Formula	Space group	System	Theory	Result
ZrTa3Si4	Pmm2	-	RPBE	D(E) averaged from about 0.2 eV below to about 0.2 eV above EF 0.435 states/eV per atom
WMoTe4	P-3m1	+2% uniaxial strain along [0001], other dimensions held	rev-vdW-DF2	theoretical minimum direct band gap 0.922 eV